Task: estimate the r²SCAN on HSE06 geometries result for a nearest-neighbor Al$_{Si}$–O$_{i}$ pair in Si (charge 0, spin 1/2, about Cs symmetry, nucleus: Si with 4 Si at 2.35 to 2.36 Å, 5.74 Å from the atom with the most spin) (remark: this charge is never the stable one; probably depends on the cell's size; sensitive to the k-mesh; the isotropic part lacks core polarization).
Answer: ²⁹Si Fermi contact term -8.30 MHz and silicon-29 dipolar hyperfine coupling constant (A∥ − A$_{iso}$)/2 -1.93 MHz

Q: What does DD-PBE0 on HSE06 geometries give for a nearest-neighbor O$_{C}$–O$_{C}$ pair in 4H-CSi (4H polytype, charge -1, spin 1/2, on the hexagonal site of C and the hexagonal site of C, about C1 symmetry, nucleus: Si with 1 O at 1.67 Å, 2 C at 1.87 to 1.88 Å and 1 Si at 2.35 Å, 2.92 Å from the atom with the most spin) (remark: the isotropic part lacks core polarization)?
A: The ²⁹Si Fermi contact term is -31.2 MHz and the silicon-29 dipolar hyperfine coupling constant (A∥ − A$_{iso}$)/2 is -5.09 MHz.

Task: estimate the DD-PBE0 on HSE06 geometries result for a nearest-neighbor B$_{Si}$–O$_{N}$ pair in β-N$_{4}$Si$_{3}$ (charge -1, spin 1/2, on the N site with 3 Si at a mean 1.74 Å, about C1 symmetry, nucleus: Si with 4 N at 1.71 to 1.80 Å and 1 B at 2.27 Å, 2.27 Å from the atom with the most spin) (remark: this charge is never the stable one; the isotropic part lacks core polarization).
Answer: ²⁹Si Fermi contact term -0.39 MHz and silicon-29 dipolar hyperfine coupling constant (A∥ − A$_{iso}$)/2 -11.8 MHz

Task: estimate the r²SCAN on HSE06 geometries result for a nearest-neighbor Al$_{Si}$–H$_{i}$ pair in sinoite (N$_{2}$OSi$_{2}$) (charge -1, spin 1/2, about C1 symmetry, nucleus: Si with 1 O at 1.64 Å and 3 N at 1.68 to 1.74 Å, 3.1 Å from the atom with the most spin) (remark: this charge is never the stable one; the isotropic part lacks core polarization).
Answer: ²⁹Si Fermi contact term 1.77 MHz and silicon-29 dipolar hyperfine coupling constant (A∥ − A$_{iso}$)/2 -0.57 MHz

Q: What does HSE06 hybrid DFT give for B on Si's site next to Ge on Si's site in alpha-quartz SiO2 (space group P3221) (charge 0, spin 1/2, about C1 symmetry, nucleus: Si with 4 O at 1.61 Å, 4.26 Å from the atom with the most spin) (remark: the isotropic part lacks core polarization)?
A: The ²⁹Si Fermi contact term is -0.31 MHz and the silicon-29 dipolar hyperfine coupling constant (A∥ − A$_{iso}$)/2 is -0.27 MHz.